formula  method  ΔS_rxn at 298 K and 1 bar [J/(mol K)]  ZPE correction to ΔH_rxn [kJ/mol]
homogeneous gas-phase addition reaction Nb((CH3)3CN)(N(CH3)2)3 + SiH2Cl2 → Nb(SiH2ClNC(CH3)3)(N(CH3)2)3Cl  ωB97X-D3(BJ)  -206.1  13.2